Computed values

With r²SCAN+D3(BJ), we obtain for YScZn2 [P4/mmm, No. 123] a formation energy of -0.41 eV per atom.

With optB88-vdW, we obtain for VCo3Zn2 [P4/mmm] (remark: doubtful: it includes the strain energy of another functional's geometry) a formation energy of -0.12 eV per atom.

Calculations on Nb2BP [P6_3/mmc, No. 194] with PBEsol yield a formation energy of -0.91 eV per atom.

Calculations on Al3B2P3As2 [R3m, No. 160] with revTPSS (remark: doubtful: it includes the strain energy of another functional's geometry) yield a formation energy of -0.18 eV per atom.

With r²SCAN+D3(BJ), we obtain for ScPd2InGa2 [P-3m1, No. 164] a formation energy of -0.67 eV per atom.

Calculations on trigonal K2SiH6 with r²SCAN+D3(BJ) yield a formation energy of -0.27 eV per atom.

With r2SCAN, we obtain for Pd2PtSe6 [R-3] (remark: doubtful: it includes the strain energy of another functional's geometry) a formation energy of -0.35 eV per atom.

With HSE06, we obtain for V5Co [Cmmm, No. 65] a formation energy of -0.01 eV per atom.

Calculations on CaScPO [Pmma, No. 51] with PBEsol yield a formation energy of -2.18 eV per atom.

With LDA, we obtain for Mo3S5Te [P31m, No. 157] a formation energy of -0.74 eV per atom.

With r2SCAN, we obtain for LaCd5 [P6/mmm, No. 191] a formation energy of -0.27 eV per atom.

With LDA, we obtain for ScGe2SbS5 [Cm] (remark: doubtful: it includes the strain energy of another functional's geometry) a formation energy of -0.76 eV per atom.

With r2SCAN, we obtain for GaAlTe2 [P-6m2, No. 187] (remark: doubtful: it includes the strain energy of another functional's geometry) a formation energy of -0.46 eV per atom.

With HSE06, we obtain for HgZnPb2As4 [I-4, No. 82] (remark: doubtful: it includes the strain energy of another functional's geometry) a formation energy of -0.02 eV per atom.

Calculations on V2PdSi2 [Immm, No. 71] with MS1 yield a formation energy of -0.38 eV per atom.

Calculations on Sc2MnIr2Sn [P-3m1] with PBEsol yield a formation energy of -0.54 eV per atom.

Calculations on TaMoCN [R3m] with RPA@r²SCAN yield a formation energy of -0.50 eV per atom.

Calculations on MoRh2Cu [Pmmm] with r2SCAN yield a formation energy of -0.12 eV per atom.

With HSE06, we obtain for Ag2Cu [P4/nmm] a formation energy of 0.03 eV per atom.

With AM05, we obtain for TaMoPd2 [Cmmm, No. 65] (remark: doubtful: it includes the strain energy of another functional's geometry) a formation energy of -0.19 eV per atom.

With r2SCAN, we obtain for Cs3RhF6 [R-3, No. 148] a formation energy of -2.61 eV per atom.

With r²SCAN+D3(BJ), we obtain for Zr2TiTe6 [P-3m1] a formation energy of -0.97 eV per atom.

Calculations on LiAgMoO4 [I-4, No. 82] with RPA@r²SCAN yield a formation energy of -1.66 eV per atom.

Calculations on BaMg2Sb2O8 [R-3] with r2SCAN yield a formation energy of -2.18 eV per atom.

With WC, we obtain for Y6SnGeC2 [Fm-3m] a formation energy of -0.68 eV per atom.

With MACE-MPA-0 (machine-learned potential), we obtain for V3Ir5 [Amm2, No. 38] a formation energy of -0.50 eV per atom.

With r²SCAN-L, we obtain for B3Sb2P [Cmc2_1, No. 36] a formation energy of 0.10 eV per atom.

Calculations on LaCo2PtAl2 [Cccm, No. 66] with PET-OMat-S (machine-learned potential) yield a formation energy of -0.63 eV per atom.

Calculations on Ba3SrBi2O [Immm, No. 71] with PBEsol yield a formation energy of -1.52 eV per atom.

Calculations on SnSi4C5 [I-4m2] with PET-MAD-S 1.6+D3(BJ) (machine-learned potential) yield a formation energy of -0.07 eV per atom.

Calculations on CaZrSe2 [P6_3/mmc, No. 194] with r2SCAN yield a formation energy of -1.76 eV per atom.

Calculations on ScSbSe3 [P2_1/m, No. 11] with rVV10 yield a formation energy of -0.95 eV per atom.